Computed values

According to HISS, interstitial hydrogen near the interface of SiO<sub>2</sub> with Si<sub>0.5</sub>Ge<sub>0.5</sub>(001) pseudomorphically strained to Si (within amorphous SiO<sub>2</sub>, 1.1 Å off interface 2, attached to 1 O in charge state q = +1, to 1 Si in charge state q = -1) (remark: one site in one model; its rebonding leaves an atom further out short of a bond; the same calculation in HSE06 missed its lab check) has a transition level above valence band of Si0.5Ge0.5 (+1/0) of 0.33 eV and a transition level above valence band of Si0.5Ge0.5 (0/-1) of 0.54 eV.